Calculated properties

1. La3In2 [Immm, #71]: r2SCAN calculated E_g 0.00 eV
2. Nb3IrPd2 [P4/mmm, #123]: PBEsol V/N 15.7 Å³ per atom
3. TiNbO4 [I-4m2, #119]: SevenNet-0 (machine-learned potential) V/N 12.7 Å³ per atom
4. Ta3Nb5AlGaGe2 [P1]: HSE06 near-Fermi-level density of states (DOS, window half-width ≈ 0.4 eV) 0.494 states/eV per atom, energy relative to the composition-weighted average of Ta8AlGaGe2 and Nb8AlGaGe2 in their P422 forms -3.148 meV/atom
5. Ge2SSe3 [C2]: LDA V/N 24.4 Å³ per atom
6. ordered Cd0.75Hg0.25Pt [I4/mmm, #139]: r2SCAN+SOC near-Fermi-level density of states (DOS, window half-width ≈ 0.2 eV) 0.261 states/eV per atom
7. Ti3Cu2 [I4/mmm], at 4 GPa: HSE06 near-Fermi-level density of states (DOS, window half-width ≈ 0.2 eV) 0.726 states/eV per atom
8. KAgF2 [P63/mmc], +1.5% biaxial strain in the (11-20) plane: r2SCAN (11-20) out-of-plane strain -2.010 %